crystal; symmetry; case; functional; electron affinity (EA) [eV]
bismuth oxyselenide; I4/mmm, tetragonal; (101) surface plane, 11.2 Å thick film; r²SCAN; 3.1